When polar orthorhombic (Pca21) Hf0.5Zr0.5O2 with Ca on 3.12% of the cation sites and Ta on 6.25% of the cation sites (stress-free, one quasi-random Zr15Hf14Ta2CaO64 cell) is calculated with r2SCAN+rVV10, the mean Bader charge of Ta is 3.04 e, the mean Bader charge of Hf is 2.73 e, the mean Bader charge of Zr is 2.69 e, the mean Bader charge of Ca is 1.58 e and the mean Bader charge of O is -1.35 e.
When Sr-Ta co-doped Pbcn HfO₂ (3.12 cat.% Sr, 6.25 cat.% Ta) (fully relaxed, single Hf₂₉Ta₂SrO₆₄ SQS) is calculated with r2SCAN+rVV10, the mean Bader charge of Ta is 3.05 e, the mean Bader charge of Hf is 2.74 e, the mean Bader charge of Sr is 1.60 e and the mean Bader charge of O is -1.36 e.